First-principles data

Formula  Symmetry  Case  Theory  Remark  Substitutional energy [eV]
triclinic La6BiSb3Te2  #2  Y substituting for La (next to 1 Bi, 3 Sb and 2 Te), substitution level 1/18  WC  doubtful: it includes the strain energy of another functional's geometry  0.3
trigonal LaVN2  #144  O substituting for N, substitution level 1/18  r2SCAN meta-GGA  -  -2.0